{"compound": "aqueous cleavage of the Si-Si bond of SiH2-SiH2 in the ring SiH2(SiH2)3 (a cluster model of amorphous silicon) by HF", "system": "microsolvated by 3 extra waters, 1 mol/L etchant, associative route", "method": "ωB97M-V/C-PCM//B3LYP-D4", "remark": "this method missed its lab check", "largest free energy barrier at 25 °C measured from the reactants or any preceding minimum [kJ/mol]": 86.5, "log10 of the Eyring rate constant per bond (s⁻¹) at 25 °C and 1 M etchant": -2.4}
{"compound": "dissociation step AlH2(N(CH3)3)(ad) → AlH2(ad) + N(CH3)3(ad) on the Rh(111) slab", "method": "RPBE//rev-vdW-DF2", "remark": "this method puts whole depositions too far uphill; a bond is so stretched that an adsorbate may be little more than its pieces", "ΔE_rxn (species adsorbed separately) [eV]": 0.78}